Computed values

Q: What does r2SCAN give for a thin film exposing the (10-10) face of RbVBr$_{3}$ (~13 Å thick)?
A: The CBM depth below vacuum is 1.82 eV.

Task: estimate the LDA result for a (100)-oriented Ir$_{3}$Ni surface (No. 139) (9.4 Å thin film).
Answer: density of electronic states g(E) within roughly 0.2 eV on either side of the Fermi level 1.448 states/eV per atom

Q: What does PBEsol give for a Si$_{\mathrm{Ga}}$ center (site 1 of 4) in Mg$_{2}$Ga$_{9}$Al (No. 123) (1 in every 18 substituted)?
A: The density of electronic states g(E) within roughly 0.4 eV on either side of the Fermi level is 0.397 states/eV per atom.

Task: estimate the r²SCAN+D3(BJ) result for Ti5IrGa2 (I4/mmm).
Answer: formation enthalpy -0.57 eV/atom

Task: estimate the HSE12s result for Ti$_{2}$Co$_{3}$Ni$_{4}$Al$_{5}$ (No. 99).
Answer: density of electronic states g(E) within roughly 0.4 eV on either side of the Fermi level 0.344 states/eV per atom

Task: estimate the r²SCAN+D3(BJ)-ATM result for an ultrathin sheet of Te$_{2}$As$_{2}$S (No. 2) (1-layer-thick film).
Answer: formation enthalpy 0.04 eV/atom

Q: What does r²SCAN+D3(BJ)-ATM give for Cd substituting for Y in scheelite-type YVO4 (I41/a) (1 in 4)?
A: The total magnetic moment per cell is 1 μB and the largest on-site spin moment is 0.128 μB.

Q: What does HSE06 give for a Nb$_{\mathrm{Si}}$ center (site 3 of 5) in SiC (No. 156) (1 in every 35 substituted)?
A: The theoretical largest gap near E$_{F}$ is 2.295 eV, the theoretical gap between the highest occupied and lowest unoccupied levels is 0.000 eV, the total magnetic moment per cell is 1 μB and the largest on-site spin moment is 0.558 μB.
When undoped SiC (3C) is measured, the band gap is 2.3 eV (indirect; same value listed for 0 K and room temperature).

Q: What does HSE06 give for a Zr$_{\mathrm{Ti}}$ center in TiNb$_{2}$C$_{2}$ (No. 15) (1 in every 6 substituted)?
A: The substitution energy is 0.31 eV.

Q: What does HSE06 give for a Sb$_{\mathrm{Hf}}$ center in Hf$_{2}$S (No. 194) (1 in every 16 substituted)?
A: The substitution energy is 1.74 eV.

Q: What does AM05 give for MgHf$_{2}$Zr$_{2}$N$_{5}$ (No. 8)?
A: The density of electronic states g(E) within roughly 0.4 eV on either side of the Fermi level is 0.211 states/eV per atom.

Task: estimate the PBEsol result for Cs$_{2}$LiAgBr$_{4}$ (No. 99).
Answer: elastic constant C$_{44}$ 3.67 GPa, optical transition energy (median) 7.820 eV, Hill-averaged Poisson ratio 0.361 and hole effective mass (harmonic mean over directions) 0.937 mₑ

Q: What does MACE-MPA-0+D3(BJ) (machine-learned potential) give for a V$_{\mathrm{Be}}^{0}$ center in BeSe (No. 129) (64-atom cell, Se-rich growth conditions)?
A: The formation energy E$_{f}$ is 0.94 eV.

Q: What does r2SCAN give for a V$_{\mathrm{Ti}}^{0}$ center (site 3 of 5) in WTi$_{5}$C$_{4}$Si$_{2}$ (No. 156) (48-site supercell, all Δμ = 0 relative to the elemental phases)?
A: The formation energy E$_{f}$ is 5.69 eV.

Task: estimate the HISS+SOC result for the (100) surface of Mg2HgZnS4 (I-42m) (5.7 Å film) (remark: doubtful: it includes the strain energy of another functional's geometry).
Answer: surface energy 0.96 J/m2

Task: estimate the PBEsol+DMFT result for Pd substituting for Cu in CuSiO3 (Pmma) (1 in 6) (remark: not the ground state).
Answer: largest long-lived d-shell local moment in the paramagnetic state 0.863 μB and largest instantaneous d-electron local moment 0.939 μB

Task: estimate the rVV10 result for Nb$_{2}$W$_{2}$O$_{11}$ (No. 166).
Answer: theoretical bandgap energy 2.28 eV

Task: estimate the PBEsol+D3(BJ) result for a (11-20)-oriented SrSn$_{2}$Ge$_{2}$ surface (No. 164) (9.6 Å thin film) (remark: doubtful: it includes the strain energy of another functional's geometry).
Answer: surface energy 0.84 J/m2

Q: What does PBEsol give for MgZrRhIn (No. 216) (remark: without LO-TO splitting)?
A: The highest Γ-point phonon frequency is 297 cm-1.

Q: What does r²SCAN+rVV10 give for a Sn$_{\mathrm{Bi}}$ center in Sc$_{2}$PBi (No. 194) (1 in every 8 substituted)?
A: The substitution energy is 0.48 eV.

Q: What does PBEsol give for Cu$_{2}$SeTe (No. 122)?
A: The formation enthalpy is -0.05 eV/atom.

Q: What does r2SCAN give for a Pt$_{\mathrm{Ni}}$ center (site 1 of 2) in Ni$_{6}$CuGe (No. 187) (1 in every 18 substituted)?
A: The density of electronic states g(E) within roughly 0.4 eV on either side of the Fermi level is 0.932 states/eV per atom, the spin polarization near the Fermi level is -51.65 %, the total magnetic moment per cell is 7.048 μB and the largest on-site spin moment is 0.505 μB.

Q: What does HSE06 give for a (110)-oriented RhCo$_{2}$Ni$_{2}$Al$_{5}$ surface (No. 123) (8.1 Å thin film)?
A: The net spin moment is 0.25 μB per atom.

Task: estimate the PBEsol result for an Al$_{\mathrm{Mg}}$ center (next to 12 Mg) in Mg$_{14}$CuBi (No. 187) (7.14% Al-doped).
Answer: density of electronic states g(E) within roughly 0.4 eV on either side of the Fermi level 0.402 states/eV per atom